Calculated properties

crystal; space group; case; method; result
K2NiF4-type K2ZnF4; -; point defect O_F (6-fold site), 1 in every 20 substituted; r²SCAN; calculated E_LUMO − E_HOMO 1.114 eV
LaNiBN; P4/nmm; (100) surface, 7.4 Å film; r²SCAN; E_surf 1.6 J m⁻²